Simulation summary

Ti$_7$Ta$_5$Pd$_{16}$ intermetallic (Pmmm) was studied in r2SCAN, where its magnetic moment equals 0.00 μB per atom.
NaSn$_2$O$_3$(OH)$_3$ (Cm) was studied in r²SCAN+rVV10, where its shear modulus equals 35 GPa and its Young's modulus equals 92 GPa.
Within r2SCAN, Mo3Ga2 (P4/mbm) is found to have a density of 9.37 g/cm³, an energy above competing phases of 223 meV/atom, a cohesive energy of 4.47 eV/atom and a states at Fermi level of 0.66 per eV per atom.
Within RPBE, the (111) face of CrIr$_3$ intermetallic (Pm$\bar{3}$m) is found to have an adsorption energy of H by RPBE of -0.49 eV, an adsorption energy of OH by RPBE of 0.00 eV and an adsorption energy of H less that of OH by RPBE of -0.48 eV.
Within r²SCAN+rVV10, CaSb$_2$Te$_4$ (R$\bar{3}$m) is found to have a magnetic moment of 0.00 μB per atom.
Within r2SCAN, InAlP$_2$ (indium aluminum phosphide) (P$\bar{4}$m2) is found to have a bulk modulus of 79 GPa.
HAsO3 (P-1) (scheme: MBD, parts: layers) was studied in HSE06+TS (on r²SCAN+D4's structures), where its exfoliation energy in HSE06+TS equals 47.6 meV/Å².
CuMg$_2$AlS$_4$ (copper magnesium aluminum sulfide) (Pmn2$_1$) was studied in r2SCAN, where its volume equals 20.5 Å³ per atom.
Within r2SCAN, the (01$\bar{1}$2) face of TiV$_4$MoO$_9$ (titanium vanadium molybdenum oxide) (P321) is found to have an adsorption energy of whole H2 in r2SCAN of -0.41 eV.
Within optB86b-vdW, HfTe$_2$ (hafnium telluride) (P$\bar{3}$m1) is found to have a formation energy of -0.82 eV per atom.
Within HSE06, OsAs$_2$Se (P1) is found to have a theoretical least direct gap of 0.75 eV and a theoretical band gap with spin-orbit coupling of 0.76 eV.
Within r²SCAN+D4, the (0001) face of V$_6$MoSe$_{14}$ (vanadium molybdenum selenide) (R3) is found to have a surface energy of 0.16 J/m².